Calculated properties

cubic GaAs (gallium arsenide) (space group #216), interstitial Be at the core of the 90° Shockley partial dislocation with Ga core atoms, Burgers vector 1/6⟨112⟩, line along ⟨110⟩, glide plane (111), core structure: glide set, with the double-period reconstruction, one defect per 16.0 Å of line by HSE06 on r²SCAN geometries (remark: the same calculation in r2SCAN missed its lab check in Si; includes the potential of a charged line, which depends on the cell) => segregation energy to the dislocation with EF at VBM + 0.45 eV, sign chosen so that positive means attraction 1.46 eV, segregation energy to the dislocation with EF at VBM + 1.19 eV, sign chosen so that positive means attraction 1.21 eV
hexagonal SiC (silicon carbide) (space group #186), Si-site Cr at the Si-core Frank partial dislocation of vacancy character, 4H polytype, Burgers vector 1/4[0001], line along ⟨11-20⟩, fault plane (0001), lowest core structure found, one defect per 12.3 Å of line by dielectric-dependent r²SCAN hybrid on r²SCAN geometries (remark: the same calculation in r2SCAN missed its lab check in Si) => dislocation binding energy with the Fermi level at the middle of the band gap, positive if attractive, defect charge 0 in the bulk and -1 at the dislocation core 1.40 eV
Si (space group Fd-3m), Al on Si's site at the 90° Shockley partial, Burgers vector 1/6⟨112⟩, line along ⟨110⟩, glide plane (111), core structure: glide set, with the single-period reconstruction, one defect per 15.4 Å of line by HSE06 on r²SCAN geometries (remark: the same calculation in r2SCAN missed its lab check) => segregation energy to the dislocation with EF at VBM + 0.1 eV, sign chosen so that positive means attraction 0.54 eV, segregation energy to the dislocation with EF at VBM + 0.98 eV, sign chosen so that positive means attraction 0.48 eV
GaN (space group P63mc), interstitial Na at the threading screw (c-type) dislocation, Burgers vector [0001], line along [0001], lowest core structure found, one defect per 10.4 Å of line by r²SCAN (remark: this method missed its lab check in Si) => segregation energy to the dislocation with EF at VBM + 1.02 eV, sign chosen so that positive means attraction 1.66 eV, segregation energy to the dislocation with EF at VBM + 2.25 eV, sign chosen so that positive means attraction 2.90 eV